Computed values

## Ga5As3Se3 [Pmm2]
HSE results
calculated widest gap near the Fermi level: 1.483 eV
calculated gap between filled and empty levels: 1.483 eV
measured: Ga2.5As1.5Se1.5 (alloy, sphalerite, F-43m): band gap = 1.6 eV (conductivity and Hall vs temperature)

## TiIr4Zn2Ga intermetallic [P4/mmm, #123], neutral antisite Ti on the Ir sublattice (Ti_Ir), 32-atom cell, from the pure elements
GGA-PBEsol results
formation energy: 0.61 eV

## ordered Hf0.25Zr0.75N [P-6m2, #187], neutral antisite Hf on the Zr sublattice (Hf_Zr) (site 2 of 2), 32-atom cell, from the pure elements
r²SCAN results
formation energy: 0.06 eV

## Ag2MgGeO4 [I-4, #82]
r²SCAN results
lattice constant a: 5.057 Å
lattice constant c: 8.593 Å
density: 5.693 g/cm³
mean distance to the nearest neighbour: 1.939 Å
mean distance from Ag to its 4 nearest neighbours: 2.382 Å

## MnAl6 intermetallic [Cmcm, #63], Ga atom occupying a Mn lattice site (Ga_Mn), 1 in 4
AM05 results
remark: doubtful: it includes the strain energy of another functional's geometry
substitution energy: 2.43 eV

## Ta3WS6Se2 [Imm2], Te substituting for Se, 1 in 4
r²SCAN+D3(BJ)-ATM+SOC results
density of states within about 0.4 eV of the Fermi level: 0.453 states/eV per atom

## ordered In2.5Ga0.5S4 [I-4, #82], neutral vacant In site (Va_In) (6-fold site), 28-atom cell
HSE results
density of states within about 0.4 eV of the Fermi level: 0.086 states/eV per atom

## Nb2MoAl3N6 (niobium molybdenum aluminum nitride) [P3m1, #156], neutral vacant Al site (Va_Al) (site 3 of 3), 48-atom cell, from the pure elements
HSE results
remark: doubtful: it includes the strain energy of another functional's geometry
formation energy: 6.23 eV

## ZrTi5 [P-62m], (10-10) surface, 17.7 Å film
LDA results
density of states within about 0.2 eV of the Fermi level: 1.441 states/eV per atom

## WCr8 [I4/mmm], (110) surface, 12.1 Å film
PET-OMat-S (machine-learned potential) results
surface energy: 3.20 J/m2

## BaRh2Ge2 (barium rhodium germanide) [I4/mmm, #139], (101)-oriented surface, 7.9 Å film
PET-OMAD-S (machine-learned potential) results
surface energy: 1.15 J/m2

## Mn2IrN [P-6m2], (11-20) surface, 11.9 Å film
GGA-PBEsol results
remark: doubtful
magnetic moment: 0.14 μB/atom

## LaPtPdAl2 intermetallic [P4/nmm, #129], (100)-oriented surface, 4.4 Å film
r²SCAN results
surface energy: 1.26 J/m2

## Ag2TlInS4 (silver thallium indium sulfide) [I-4, #82]
WC results
volume: 24.8 Å³/atom

## BaLa3 intermetallic [R-3m, #166], (11-20)-oriented surface, 11.2 Å film
r²SCAN results
density of states within about 0.2 eV of the Fermi level: 1.656 states/eV per atom

## Ti3SiC [Cmcm, #63], Mn atom occupying a Ti lattice site (Mn_Ti) (14-fold site), 1 in 18
GGA-PBEsol results
lattice constant a: 3.108 Å
lattice constant b: 10.38 Å
lattice constant c: 8.098 Å
mean distance from the doped site to its 2 nearest neighbours: 2.019 Å
change in volume per atom: -1.231 %

## Y5Cu4Ga intermetallic [P4/mmm, #123], (110)-oriented surface, 4.9 Å film
HSE12s results
calculated band gap: 0.00 eV

## Ca3Zn11 intermetallic [Immm, #71]
GGA-PBEsol results
elastic Debye temperature: 306.1 K

## Pd4AuSnAs2 [Immm]
LDA results
remark: doubtful: it includes the strain energy of another functional's geometry
formation energy: -0.30 eV/atom

## monoclinic arsenic triselenide, Pb atom occupying an As lattice site (Pb_As) (site 2 of 2), 1 in 16
vdW-DF-cx results
remark: doubtful: it includes the strain energy of another functional's geometry
substitution energy: -0.04 eV

## CrNi14Ga [P4/mmm], neutral Ni vacancy (site 1 of 5), 32-atom cell
r²SCAN results
density of states within about 0.4 eV of the Fermi level: 1.057 states/eV per atom
spin polarisation near the Fermi level: -40.15 %
net spin moment of the cell: 20.82 μB
largest spin moment on one atom: 2.628 μB

## V2MoAu intermetallic [P4/mmm, #123], (110)-oriented surface, 11.0 Å film
PET-OMat-S (machine-learned potential) results
surface energy: 1.98 J/m2

## Rh2Pt intermetallic [Pnma, #62], (100)-oriented surface, 5.4 Å film
r²SCAN results
density of states within about 0.2 eV of the Fermi level: 2.146 states/eV per atom

## HfTiMoNi intermetallic [P4mm, #99], (110)-oriented surface, 4.5 Å film
vdW-DF-C09 results
work function: 3.89 eV